DFT results

Task: estimate the r²SCAN+rVV10 with HSE06 band edges result for O_S in NbS₃ (niobium trisulfide) in P2₁/c (atomic position 4e: 0.38, 0.16, 0.59).
Answer: zero-phonon line for electron capture in charge state +1 0.65 eV, Franck–Condon relaxation energy on electron trapping by the +1 charge state 0.30 eV, mean phonon energy ħω for electron capture at q = +1 25 meV, Huang–Rhys factor S (lower bound, electron capture, q = +1) 11.7, classical energy barrier to non-radiative electron capture by the defect in charge state +1 0.10 eV and peak photon energy emitted if electron capture by the +1 charge state is radiative 0.35 eV